{"compound": "LaNiC2 (lanthanum nickel dicarbide)", "space_group": "Amm2", "system": "r2SCAN-optimized geometry with lattice parameters a < b < c", "method": "LAK + Boltzmann transport with a constant mean free path", "remark": "the same calculation in r2SCAN missed its lab check; a component's sign depends on the scattering that is assumed; so anisotropic that a polycrystal's value can lie far from the mean", "normal Hall coefficient at 295 K (low field along a, negative for n-type conduction) [×10⁻¹⁰ m³/C]": 4.77, "ordinary low-field Hall coefficient RH for B ∥ b at 295 K (negative for electrons) [×10⁻¹⁰ m³/C]": -1.54, "low-field ordinary RH (295 K, H ∥ c) [×10⁻¹⁰ m³/C]": -0.633, "ordinary RH at 295 K (low-field limit, directional average, negative if electron-like) [×10⁻¹⁰ m³/C]": 0.868}
{"compound": "LaZn2 intermetallic", "space_group": "Imma", "system": "after r2SCAN structural relaxation, unit cell with a < c < b", "method": "PBEsol + Boltzmann transport with a constant mean free path", "remark": "the same calculation in r2SCAN missed its lab check", "normal Hall coefficient at 295 K (low field along a, negative for n-type conduction) [×10⁻¹⁰ m³/C]": -0.035, "ordinary low-field Hall coefficient RH for B ∥ b at 295 K (negative for electrons) [×10⁻¹⁰ m³/C]": -2.65, "low-field ordinary RH (295 K, H ∥ c) [×10⁻¹⁰ m³/C]": 4.79, "ordinary RH at 295 K (low-field limit, directional average, negative if electron-like) [×10⁻¹⁰ m³/C]": 0.702}
{"compound": "KAu4Sn2 intermetallic", "space_group": "I-4c2", "system": "r2SCAN-optimized geometry", "method": "LAK + Boltzmann transport with a constant mean free path", "remark": "the same calculation in r2SCAN missed its lab check", "normal Hall coefficient at 295 K (low field along a, negative for n-type conduction) [×10⁻¹⁰ m³/C]": -3.53, "low-field ordinary RH (295 K, H ∥ c) [×10⁻¹⁰ m³/C]": 9.64, "ordinary RH at 295 K (low-field limit, directional average, negative if electron-like) [×10⁻¹⁰ m³/C]": 0.863}
{"compound": "ZrCuSiAs", "space_group": "P4/nmm", "system": "r2SCAN-optimized geometry", "method": "PBEsol + Boltzmann transport with a constant mean free path", "remark": "the same calculation in r2SCAN missed its lab check; a component's sign depends on the scattering that is assumed; so anisotropic that a polycrystal's value can lie far from the mean", "normal Hall coefficient at 295 K (low field along a, negative for n-type conduction) [×10⁻¹⁰ m³/C]": -9.83, "low-field ordinary RH (295 K, H ∥ c) [×10⁻¹⁰ m³/C]": -1.19, "ordinary RH at 295 K (low-field limit, directional average, negative if electron-like) [×10⁻¹⁰ m³/C]": -6.95}